DFT results

At the HSE12s level, MnAlSi (#139) shows a calculated band gap of 0.00 eV.

According to AM05, Rh2ZnSi (#123) has a volume of 12.8 Å³/atom.